Simulation summary

formula & space group & functional & result \\
\hline
rhombohedral ZnTiSnP$_{3}$O$_{12}$ & R3c, no. 161 & r2SCAN+U & absolute local spin moment on Ti including SOC 0.71 Bohr magnetons; total spin magnetization with SOC 1.00 μB per formula unit \\
orthorhombic PuSrCs$_{2}$Cl$_{6}$ & Pmmn, no. 59 & r2SCAN+U & absolute local spin moment on Pu including SOC 5.30 Bohr magnetons; total spin magnetization with SOC 5.87 μB per formula unit \\